Calculated properties

Within hybrid DFT (HSE06), BaSrGaGeN in P21/m is found to have a computed band gap of 0.4 eV.

Within DFT (r2SCAN), GdPtSi in I41md is found to have a density of states at the Fermi energy including spin-orbit interaction of 0.53 per eV per atom.